PET-OMat-S (machine-learned potential) predicts that Pb₄SSeTe₂ (Cmmm) has a volume per atom of 32.2 A^3/atom.